Nb₃VP₄ (niobium vanadium phosphide) in P3m1, no. 156 was studied in DFT-r2SCAN, where its formation energy equals -0.8 eV/atom.